First-principles data

| Formula | Case | Theory | Remark | Peak cross-section of the O K-edge absorption (1st of 3 peaks) [Mb] | Peak cross-section of the O K-edge absorption (2nd of 3 peaks) [Mb] | Peak cross-section of the O K-edge absorption (3rd of 3 peaks) [Mb] |
|---|---|---|---|---|---|---|
| amorphous multicomponent oxide with In, Ga and Zn cations in a mole ratio of 1:1:4 | O atom (neighbours Zn at 1.90 Å (which has 5 O), Zn at 1.90 Å (4 O), Zn at 1.94 Å (4 O)), defect-free, quenched sample 5, 1 eV broadening, energy scale calibrated to ZnO's measured peak | r²SCAN with a full core hole | not checked against measurements; a learned potential made the glass | 1.00 | 0.50 | 0.49 |